[r²SCAN-D4/SMD//B3LYP-D4] oxidation of the Si-Si bond in the silicon cluster model SiHF2-SiH3 by aqueous H2O2/HCl, 3 additional explicit water molecules, 1 M preassociated etchant, stepwise oxidation (remark: this method missed its lab check): G(reactant complex) − G(separated reactants) at 25 °C = 21.5 kJ/mol, ΔG(separated reactants → intermediate adduct) at 25 °C = 35.4 kJ/mol, Gibbs energy of the second transition state relative to the separated reactants (2 Si-O bonds form, Si-Si breaks, O-O breaks and H transfer, 25 °C) = 37.5 kJ/mol, Gibbs free energy change from the separated reactants to the product complex at 25 °C = -529.1 kJ/mol
[LC-ωPBE-D3(BJ)/SMD//B3LYP-D4] oxidation of the Si-Si bond in the SiGe cluster model Si(OH)3-Si(SiH3)(GeH3)2 by aqueous H2O2, 3 more waters included explicitly, 1 mol dm⁻³ etchant, oxidation proceeds stepwise (remark: this method missed its lab check): G(reactant complex) − G(separated reactants) at 25 °C = 13.9 kJ/mol, Gibbs free energy of the first transition state (Si-O bond formation and H transfer) relative to the separated reactants at 25 °C = 71.3 kJ/mol, ΔG(separated reactants → intermediate adduct) at 25 °C = 73.6 kJ/mol, ΔG‡ of TS2 measured from the separated reactants at 25 °C (Si–O formation with Si–Si and O–O scission and 2 H transfers) = 116.8 kJ/mol, Gibbs free energy change from the separated reactants to the product complex at 25 °C = -494.9 kJ/mol
[ωB97M-V/C-PCM//B3LYP-D4] cleavage of the Si-N bond in Si(OH)3-NHSi(OH)3 (Si3N4 cluster model) by aqueous HF in the presence of H3PO4, 3 extra explicit H2O, [preassociated etchant] = 1 M, associative mechanism (remark: this method missed its lab check): G(reactant complex) − G(separated reactants) at 25 °C = 38.6 kJ/mol, ΔG(separated reactants → intermediate adduct) at 25 °C = -4.4 kJ/mol, G_rel(TS2) at 25 °C (Si–N bond rupture, isolated reactants = 0) = 7.8 kJ/mol, Gibbs free energy change from the separated reactants to the product complex at 25 °C = -65.5 kJ/mol
[LC-ωPBE-D3(BJ)/SMD//B3LYP-D4] Zr-O bond breaking by H2O in the water-solvated Zr(OH)3-OZr(OH)3 cluster model of ZrO2, hydrolysis in pure water, 4 additional explicit water molecules (remark: this method missed its lab check; includes the metal's uptake of water; the metal may hold too few waters; forms with a further bridge, which can be much lower, were left out): G(reactant complex) − G(separated reactants) at 25 °C = -87.9 kJ/mol, ΔGTS relative to the free reactants for Zr–O bond scission at 25 °C = -37.7 kJ/mol, Gibbs free energy change from the separated reactants to the product complex at 25 °C = -64.6 kJ/mol
[ωB97M-V/C-PCM//B3LYP-D4] reaction SiH2(GeH3)-GeH3 + HF + CH3COOH (aq, Si-Ge cleavage, SiGe cluster model), 3 extra explicit H2O, [preassociated etchant] = 1 M, associative mechanism (remark: this method missed its lab check): G(reactant complex) − G(separated reactants) at 25 °C = 41.0 kJ/mol
[LC-ωPBE-D3(BJ)/SMD//B3LYP-D4] cleavage of the Ge–O bond by H3PO4 in water for the Ge(OH)F2-OSiH3 cluster model of oxidized SiGe, associative pathway, 3 additional explicit waters, etchant concentration 1 mol/L (remark: this method missed its lab check): G(reactant complex) − G(separated reactants) at 25 °C = 12.7 kJ/mol, Gibbs free energy of the first transition state (Ge-O bond formation and H transfer) relative to the separated reactants at 25 °C = 16.2 kJ/mol, relative free energy ΔG of the adduct IM1 at 25 °C (separated reactants taken as zero) = -4.3 kJ/mol, Gibbs free energy of TS2 (Ge–O bond formation) relative to the separated reactants at 25 °C = 6.2 kJ/mol, relative Gibbs energy of the adduct INT2 (25 °C, separated reactants as zero) = -13.9 kJ/mol, relative Gibbs energy of intermediate 3 (adduct, 25 °C, separated reactants = 0) = -6.0 kJ/mol
[r²SCAN-D4/SMD//B3LYP-D4] Ge–H bond scission by NH2O⁻(aq) in the GeH(GeH3)2-H cluster model of germanium, associative pathway, 3 additional explicit waters, etchant concentration 1 mol/L (remark: this method missed its lab check): G(reactant complex) − G(separated reactants) at 25 °C = 22.3 kJ/mol, ΔG(separated reactants → intermediate adduct) at 25 °C = 66.7 kJ/mol, free-energy change at 25 °C on going from the separated reactants to the second transition state (in which Ge–H breaks and 2 H transfers occur) = 108.0 kJ/mol, Gibbs free energy change from the separated reactants to the product complex at 25 °C = 25.1 kJ/mol
[LC-ωPBE-D3(BJ)/SMD//B3LYP-D4] HF-mediated Si–N bond breaking with H3O⁺ participation in the SiF3-NHSi(NH2)3 cluster model of SiN_x in aqueous media, 3 extra explicit H2O, [preassociated etchant] = 1 M, associative mechanism (remark: this method missed its lab check): G(reactant complex) − G(separated reactants) at 25 °C = -30.4 kJ/mol, free energy of TS1 with respect to the isolated reactants at 25 °C (Si–F formation with 2 H transfers) = -16.6 kJ/mol, relative free energy ΔG of the adduct IM1 at 25 °C (separated reactants taken as zero) = -83.1 kJ/mol, Gibbs free energy change from the isolated reactants to the second transition state (hydrogen transfer) at 25 °C = -43.4 kJ/mol, relative Gibbs energy of the adduct INT2 (25 °C, separated reactants as zero) = -63.4 kJ/mol, Gibbs free energy of TS3 (Si-O bond formation) relative to the separated reactants at 25 °C = -46.7 kJ/mol
[ωB97M-V/C-PCM//B3LYP-D4] wet-etch step in which HF in water breaks the Ta-O bond of the Ta2O5 cluster model TaO(OH)2-OTaO(OH)2, 2 additional explicit H₂O, etchant at 1 mol L⁻¹, path starting with binding of the new group at the metal center (remark: this method missed its lab check; includes the metal's uptake of water; the metal may hold too few waters; forms with a further bridge, which can be much lower, were left out): G(reactant complex) − G(separated reactants) at 25 °C = -51.4 kJ/mol, Gibbs free energy of the intermediate (bond intact, new non-water ligand on the metal) relative to the separated reactants at 25 °C = -132.3 kJ/mol, Gibbs free energy change from the separated reactants to the product complex at 25 °C = -76.4 kJ/mol
[PBE0-D3(BJ)/SMD//B3LYP-D4] the aqueous oxidation of the Si-Si bond of SiF3-SiH2PH2 (a cluster model of phosphorus-doped silicon) by peracetic acid, 3 further explicit waters, etchant at 1 mol/L, multistep oxidation (remark: this method missed its lab check): G(reactant complex) − G(separated reactants) at 25 °C = 30.1 kJ/mol, Gibbs free energy of the first transition state (Si-O bond formation and H transfer) relative to the separated reactants at 25 °C = 34.1 kJ/mol, ΔG(separated reactants → intermediate adduct) at 25 °C = 20.4 kJ/mol, relative Gibbs energy of transition state 2 (separated reactants = 0), formation of 2 Si–O bonds, cleavage of Si–Si and O–O, 25 °C = 33.4 kJ/mol, Gibbs free energy change from the separated reactants to the product complex at 25 °C = -494.3 kJ/mol
[ωB97M-V/C-PCM//B3LYP-D4] the aqueous cleavage of the Ge-O bond of GeH(SiH3)2-OH (a cluster model of SiGe) by water, 3 further explicit waters, in pure water, associative path (remark: this method missed its lab check): G(reactant complex) − G(separated reactants) at 25 °C = 16.3 kJ/mol, ΔG(separated reactants → intermediate adduct) at 25 °C = 107.5 kJ/mol, Gibbs free energy change from the separated reactants to the product complex at 25 °C = 17.4 kJ/mol
[PBE0-D3(BJ)/SMD//B3LYP-D4] wet-etch step in which HBr in water breaks the In-Sb bond of the InSb cluster model In(OH)2(H2O)-SbH2, route starting with metal binding of the new group, in 1 M pre-associated etchant with 3 extra explicit solvent waters (remark: this method missed its lab check; includes the metal's uptake of water; the metal may hold too few waters): G(reactant complex) − G(separated reactants) at 25 °C = -55.9 kJ/mol, ΔG for forming the first intermediate, with the bond unbroken and a new non-water ligand on the metal, from the separate reactants at 25 °C = -81.3 kJ/mol, Gibbs free energy change from the isolated reactants to the second transition state (hydrogen transfer) at 25 °C = 47.0 kJ/mol, second-intermediate free energy referenced to the free reactants (bond not yet broken, entering group other than water bonded to the metal, 25 °C) = 14.2 kJ/mol, Gibbs free energy of TS3 (In-Sb bond cleavage) relative to the separated reactants at 25 °C = 25.3 kJ/mol, Gibbs free energy change from the separated reactants to the product complex at 25 °C = 1.9 kJ/mol
[DLPNO-CCSD(T)/CBS//B3LYP-D4 plus ωB97M-V/SMD solvation] H2O2-induced Si–C bond oxidation in aqueous medium for a cluster mimicking low-k SiOC:H (Si(OH)F2-CH3), 3 more waters included explicitly, 1 mol dm⁻³ etchant, oxidation proceeds stepwise (remark: this method missed its lab check): G(reactant complex) − G(separated reactants) at 25 °C = 27.8 kJ/mol, ΔG(separated reactants → intermediate adduct) at 25 °C = 69.9 kJ/mol, free energy of the second transition state with respect to the isolated reactants, C–O bond making, Si–C bond breaking, O–O bond breaking and H transfer, 25 °C = 142.6 kJ/mol, Gibbs free energy change from the separated reactants to the product complex at 25 °C = -316.4 kJ/mol
[ωB97M-V/SMD//B3LYP-D4] the aqueous cleavage of the Si-N bond of Si(NH2)3-NH2 (a cluster model of silicon nitride) by F⁻, no further explicit waters, etchant at 1 mol/L, associative path (remark: this method missed its lab check; with so few waters the separated reactants lie too high, so the etchant seems too reactive): G(reactant complex) − G(separated reactants) at 25 °C = 7.2 kJ/mol, ΔG‡(TS1) vs. separated reactants (Si–F formation, 25 °C) = 30.5 kJ/mol, ΔG(separated reactants → intermediate adduct) at 25 °C = 7.7 kJ/mol, G_rel(TS2) at 25 °C (Si–N bond rupture, isolated reactants = 0) = 103.7 kJ/mol, Gibbs free energy change from the separated reactants to the product complex at 25 °C = 46.4 kJ/mol
[ωB97M-V/C-PCM//B3LYP-D4] aqueous cleavage of the Si-O bond of SiF3-OAl(OH)3⁻ (a cluster model of a silicate of Al) by water (helped by H3PO4), associative pathway, 3 additional explicit waters, etchant concentration 1 mol/L (remark: this method missed its lab check; includes the metal's uptake of water; the metal may hold too few waters; forms with a further bridge, which can be much lower, were left out): G(reactant complex) − G(separated reactants) at 25 °C = 1.4 kJ/mol, Gibbs free energy of the first transition state (Si-O bond formation and H transfer) relative to the separated reactants at 25 °C = 18.2 kJ/mol, relative free energy ΔG of the adduct IM1 at 25 °C (separated reactants taken as zero) = 5.8 kJ/mol, relative Gibbs energy of TS2 (2 H transfers, 25 °C, separated reactants = 0) = 5.5 kJ/mol, relative Gibbs energy of the adduct INT2 (25 °C, separated reactants as zero) = -3.9 kJ/mol, Gibbs free energy of TS3 (Si-O bond formation) relative to the separated reactants at 25 °C = 24.6 kJ/mol
[LC-ωPBE-D3(BJ)/SMD//B3LYP-D4] aqueous-phase oxidation of SiH(GeH3)2-GeH3 (a model cluster for SiGe) with H2SO5 at the Si-Ge bond, concerted oxidation pathway, 3 extra explicit waters, 1 mol L⁻¹ pre-associated etchant (remark: this method missed its lab check): G(reactant complex) − G(separated reactants) at 25 °C = 31.6 kJ/mol, ΔG‡ (separated-reactant reference), Si-O and Ge-O formation with Si-Ge and O-O rupture and 2 H transfers, 25 °C = 159.2 kJ/mol, Gibbs free energy change from the separated reactants to the product complex at 25 °C = -398.2 kJ/mol
[DLPNO-CCSD(T)/CBS//B3LYP-D4 plus ωB97M-V/SMD solvation] F⁻ attack on a SiH2(GeH3)-GeH3 cluster representing SiGe with Si–Ge bond rupture in aqueous medium, associative pathway, 2 additional explicit waters, etchant concentration 1 mol/L (remark: this method missed its lab check): G(reactant complex) − G(separated reactants) at 25 °C = 36.4 kJ/mol, ΔG‡(TS1) vs. separated reactants (Si–F formation, 25 °C) = 59.9 kJ/mol, relative free energy ΔG of the adduct IM1 at 25 °C (separated reactants taken as zero) = 30.0 kJ/mol, relative free energy of the bond-cleaved second intermediate bearing a new group on its center (25 °C, sum of isolated reactants set to zero) = 58.8 kJ/mol, Gibbs free energy of intermediate 3 (bond cleaved, new group on the central atom) relative to the separated reactants at 25 °C = 58.4 kJ/mol, fourth transition-state free energy with respect to infinitely separated reactants (hydrogen transfer, 25 °C) = 72.2 kJ/mol
[LC-ωPBE-D3(BJ)/SMD//B3LYP-D4] HO2⁻-mediated oxidation of the Si-C linkage of Si(OH)F2-CH3 (cluster model of low-k OSG) in water, 3 more waters included explicitly, 1 mol dm⁻³ etchant, oxidation proceeds stepwise (remark: this method missed its lab check): G(reactant complex) − G(separated reactants) at 25 °C = -17.5 kJ/mol, ΔG‡(TS1) vs. separated reactants (Si–O formation, 25 °C) = 28.0 kJ/mol, ΔG(separated reactants → intermediate adduct) at 25 °C = -5.2 kJ/mol, Gibbs energy of the second transition state relative to the separated reactants (C-O forms, Si-C breaks and O-O breaks, 25 °C) = 126.3 kJ/mol, Gibbs free energy change from the separated reactants to the product complex at 25 °C = -361.0 kJ/mol
[PBE0-D3(BJ)/SMD//B3LYP-D4] B(OH)2-OSi(OH)3 + OH⁻ reaction in water (B–O cleavage, borosilicate glass cluster model), associative pathway, 6 additional explicit waters, etchant concentration 1 mol/L (remark: this method missed its lab check): G(reactant complex) − G(separated reactants) at 25 °C = -34.7 kJ/mol, ΔG‡(TS1) vs. separated reactants (B–O formation, 25 °C) = 4.8 kJ/mol, relative free energy ΔG of the adduct IM1 at 25 °C (separated reactants taken as zero) = -4.6 kJ/mol, relative Gibbs energy of TS2 (2 H transfers, 25 °C, separated reactants = 0) = -2.8 kJ/mol, relative Gibbs energy of the adduct INT2 (25 °C, separated reactants as zero) = -35.2 kJ/mol, Gibbs free energy of TS3 (B-O bond cleavage) relative to the separated reactants at 25 °C = 6.0 kJ/mol
[LC-ωPBE-D3(BJ)/SMD//B3LYP-D4] the aqueous cleavage of the Si-N bond of Si(OH)3-NHSiH3 (a cluster model of silicon nitride) by water, no further explicit waters, etchant at 1 mol/L, direct path with no adduct (remark: this method missed its lab check): G(reactant complex) − G(separated reactants) at 25 °C = 10.2 kJ/mol, ΔG(separated reactants → TS, 25 °C) for concerted Si–O formation and Si–N cleavage = 131.6 kJ/mol, Gibbs free energy change from the separated reactants to the product complex at 25 °C = -17.1 kJ/mol
[ωB97M-V/SMD//B3LYP-D4] Si-C bond breaking by acid hydrolysis (H3O⁺, aqueous) in the Si(OH)3-CH3 cluster model of a low-dielectric-constant organosilicate, 1 further explicit water, etchant at 1 mol/L, dissociative path (remark: this method missed its lab check; with so few waters the separated reactants lie too high, so the etchant seems too reactive): G(reactant complex) − G(separated reactants) at 25 °C = 19.4 kJ/mol, Gibbs energy of the first transition state relative to the separated reactants (Si-C breaks and H transfer, 25 °C) = 159.4 kJ/mol, Gibbs energy of the first intermediate relative to the separated reactants (with the bond broken and nothing in its place, 25 °C) = 130.3 kJ/mol, G_rel of Int2 (bond cleaved without replacement, T = 25 °C, isolated reactants as zero) = 136.8 kJ/mol, Gibbs free energy change from the separated reactants to the product complex at 25 °C = -43.7 kJ/mol
[DLPNO-CCSD(T)/CBS//B3LYP-D4 plus ωB97M-V/SMD solvation] splitting of the silicon model compound SiH(SiH3)2-SiH3 at the Si-Si bond by the OH⁻ anion in water, associative pathway, 4 additional explicit waters, etchant concentration 1 mol/L (remark: this method missed its lab check): G(reactant complex) − G(separated reactants) at 25 °C = 31.9 kJ/mol, ΔG‡(TS1) vs. separated reactants (Si–O formation, 25 °C) = 55.3 kJ/mol, relative free energy ΔG of the adduct IM1 at 25 °C (separated reactants taken as zero) = 46.2 kJ/mol, Gibbs free energy ΔG at 25 °C of the second transition state, in which the Si–Si bond breaks, referenced to infinitely separated reactants = 66.2 kJ/mol, relative free energy of the bond-cleaved second intermediate bearing a new group on its center (25 °C, sum of isolated reactants set to zero) = 54.7 kJ/mol, G(TS3, H transfer) − G(isolated reactants) at 25 °C = 54.9 kJ/mol
[PBE0-D3(BJ)/SMD//B3LYP-D4] hydrolysis of Si(OH)F2–OSi(OH)3 (a cluster mimicking SiO2) at the Si–O bond promoted by NH3(aq), associative pathway, 3 additional explicit waters, etchant concentration 1 mol/L (remark: this method missed its lab check): G(reactant complex) − G(separated reactants) at 25 °C = -24.6 kJ/mol, Gibbs free energy of the first transition state (Si-O bond formation and H transfer) relative to the separated reactants at 25 °C = 7.8 kJ/mol, ΔG(separated reactants → intermediate adduct) at 25 °C = -31.3 kJ/mol, G_rel(TS2) at 25 °C (Si–O bond rupture, isolated reactants = 0) = 21.6 kJ/mol, Gibbs free energy change from the separated reactants to the product complex at 25 °C = -13.0 kJ/mol
[LC-ωPBE-D3(BJ)/SMD//B3LYP-D4] hydrolytic cleavage of the silicon–oxygen bond of the SiO2 model compound Si(OH)3-OSi(OSiH3)3 by H3O⁺ in aqueous acid, associative pathway, 3 additional explicit waters, etchant concentration 1 mol/L (remark: this method missed its lab check; probably too high, as the hydronium must stay beside the bond): G(reactant complex) − G(separated reactants) at 25 °C = 33.0 kJ/mol, Gibbs free energy of the first transition state (Si-O bond formation and H transfer) relative to the separated reactants at 25 °C = 87.4 kJ/mol, ΔG(separated reactants → intermediate adduct) at 25 °C = 84.4 kJ/mol, Gibbs free energy of TS2 (Si–O bond cleavage with H transfer) relative to the separated reactants at 25 °C = 87.3 kJ/mol, Gibbs free energy change from the separated reactants to the product complex at 25 °C = 58.9 kJ/mol